Calculations on an Al_Si-Ga_Si pair in silicon (charge -1, spin 1/2, about C3v symmetry, nucleus: Si with 4 Si at 2.35 to 2.36 Å, 7.85 Å from the atom with the most spin, mean of 3 alike) with HSE06 hybrid DFT (remark: the isotropic part lacks core polarization) yield a Fermi-contact hyperfine coupling a for silicon-29 of -5.68 MHz and an anisotropic ²⁹Si hyperfine constant b (A∥ = a + 2b) of -1.30 MHz. Calculations on the point defect C_i in alpha-quartz silica in P3_221 (charge -1, spin 1/2, about C1 symmetry, nucleus: Si with 5 O at 1.64 to 1.84 Å, 3.01 Å from the atom with the most spin) with r²SCAN on HSE06 geometries (remark: the isotropic part lacks core polarization) yield a Fermi-contact hyperfine coupling a for silicon-29 of -36.9 MHz and an anisotropic ²⁹Si hyperfine constant b (A∥ = a + 2b) of -3.24 MHz. Calculations on the point defect O_i in beta-silicon nitride in P6_3/m (charge +1, spin 1/2, about C1 symmetry, nucleus: Si with 4 N at 1.69 to 1.80 Å, 1.8 Å from the atom with the most spin, the lower in isotropic coupling's size of 2 such) with HSE06 hybrid DFT (remark: the isotropic part lacks core polarization) yield a Fermi-contact hyperfine coupling a for silicon-29 of 15.5 MHz and an anisotropic ²⁹Si hyperfine constant b (A∥ = a + 2b) of -0.75 MHz. With PBEsol on HSE06 geometries, we obtain for a F_C-Va_Si pair in 4H-silicon carbide (4H polytype, charge +2, spin 3/2, on the hexagonal site of Si and the quasi-cubic site of C, about Cs symmetry, nucleus: Si with 4 C at 1.85 to 1.90 Å, 1.85 Å from the atom with the most spin, mean of 2 alike, the lower in isotropic coupling's size of 2 such) (remark: a state with opposed spins is lower; not HSE06's ground state; the isotropic part lacks core polarization) a Fermi-contact hyperfine coupling a for silicon-29 of 8.46 MHz and an anisotropic ²⁹Si hyperfine constant b (A∥ = a + 2b) of 0.04 MHz. With DD-PBE0 on HSE06 geometries, we obtain for the point defect Al_Si in sinoite (disilicon dinitride oxide) (charge +1, spin 1, about C1 symmetry, nucleus: Si with 1 O at 1.60 Å and 3 N at 1.70 to 1.77 Å, 1.77 Å from the atom with the most spin) (remark: the isotropic part lacks core polarization) a Fermi-contact hyperfine coupling a for silicon-29 of 14.1 MHz and an anisotropic ²⁹Si hyperfine constant b (A∥ = a + 2b) of 0.27 MHz.